non-crystalline C$_{69}$H$_{31}$ (density 1.960 g/cm³) | r²SCAN+rVV10 (remark: a learned potential made the glass) | Young's modulus: 176.992 GPa | mean coordination: 3.270 | mean bond length: 1.450 Å | formation energy: 0.247 eV/atom | pressure: 4.390 GPa
non-crystalline B$_{73}$Si$_{27}$ (density 2.419 g/cm³) | r²SCAN+rVV10 (remark: a learned potential made the glass) | Young's modulus: 225.443 GPa | mean coordination: 5.367 | mean bond length: 1.918 Å | formation energy: 0.263 eV/atom | pressure: -3.047 GPa
non-crystalline Si$_{73}$C$_{27}$ (density 2.516 g/cm³) | r²SCAN+rVV10 (remark: a learned potential made the glass) | Young's modulus: 163.565 GPa | mean bond length: 2.130 Å | formation energy: 0.260 eV/atom | pressure: -3.939 GPa
amorphous B54N46 at 2.151 g/cm³ | r²SCAN+rVV10 (remark: a learned potential made the glass) | Young's modulus: 185.764 GPa | mean coordination: 3.120 | mean bond length: 1.488 Å | formation energy: -0.832 eV/atom | pressure: -1.450 GPa
amorphous Si74H26 at 1.986 g/cm³ | r²SCAN+rVV10 (remark: a learned potential made the glass) | Young's modulus: 73.864 GPa | mean coordination: 3.995 | mean bond length: 2.352 Å | formation energy: 0.208 eV/atom | pressure: 0.245 GPa
non-crystalline C$_{74}$H$_{26}$ (density 2.023 g/cm³) | r²SCAN+rVV10 (remark: a learned potential made the glass) | Young's modulus: 170.017 GPa | mean coordination: 3.191 | mean bond length: 1.438 Å | formation energy: 0.300 eV/atom | pressure: 5.026 GPa
non-crystalline C$_{94}$H$_{6}$ (density 2.896 g/cm³) | r²SCAN+rVV10 (remark: a learned potential made the glass) | Young's modulus: 598.275 GPa | mean coordination: 3.602 | mean bond length: 1.513 Å | formation energy: 0.573 eV/atom | pressure: 6.420 GPa
non-crystalline Si$_{82}$N$_{12}$O$_{6}$ (density 2.374 g/cm³) | r²SCAN+rVV10 (remark: a learned potential made the glass) | Young's modulus: 121.095 GPa | mean bond length: 2.209 Å | formation energy: -0.217 eV/atom | pressure: -1.606 GPa
non-crystalline Si$_{71}$H$_{20}$O$_{9}$ (density 2.176 g/cm³) | r²SCAN+rVV10 (remark: a learned potential made the glass) | Young's modulus: 89.799 GPa | mean coordination: 3.769 | mean bond length: 2.258 Å | formation energy: -0.174 eV/atom | pressure: 1.673 GPa
non-crystalline Si$_{77}$N$_{17}$O$_{6}$ (density 2.220 g/cm³) | r²SCAN+rVV10 (remark: a learned potential made the glass) | Young's modulus: 107.170 GPa | mean coordination: 3.623 | mean bond length: 2.167 Å | formation energy: -0.297 eV/atom | pressure: -3.925 GPa
non-crystalline C$_{60}$H$_{26}$N$_{7}$Si$_{7}$ (density 2.591 g/cm³) | r²SCAN+rVV10 (remark: a learned potential made the glass) | Young's modulus: 299.331 GPa | mean coordination: 3.504 | mean bond length: 1.554 Å | formation energy: 0.199 eV/atom | pressure: 16.838 GPa
non-crystalline Si$_{52}$H$_{28}$N$_{20}$ (density 2.289 g/cm³) | r²SCAN+rVV10 (remark: a learned potential made the glass) | Young's modulus: 105.021 GPa | mean bond length: 2.043 Å | formation energy: -0.241 eV/atom | pressure: 2.746 GPa
non-crystalline C$_{58}$H$_{42}$ (density 1.698 g/cm³) | r²SCAN+rVV10 (remark: a learned potential made the glass) | Young's modulus: 92.844 GPa | mean coordination: 3.344 | mean bond length: 1.459 Å | formation energy: 0.122 eV/atom | pressure: 3.540 GPa
non-crystalline Si$_{67}$H$_{25}$C$_{8}$ (density 2.216 g/cm³) | r²SCAN+rVV10 (remark: a learned potential made the glass) | Young's modulus: 102.402 GPa | mean coordination: 3.998 | mean bond length: 2.297 Å | formation energy: 0.187 eV/atom | pressure: 2.517 GPa
non-crystalline Si$_{81}$H$_{19}$ (density 2.291 g/cm³) | r²SCAN+rVV10 (remark: a learned potential made the glass) | Young's modulus: 99.472 GPa | mean bond length: 2.329 Å | formation energy: 0.247 eV/atom | pressure: 4.045 GPa
non-crystalline Si$_{61}$H$_{34}$C$_{5}$ (density 2.059 g/cm³) | r²SCAN+rVV10 (remark: a learned potential made the glass) | Young's modulus: 81.038 GPa | mean coordination: 3.982 | mean bond length: 2.329 Å | formation energy: 0.140 eV/atom | pressure: 2.874 GPa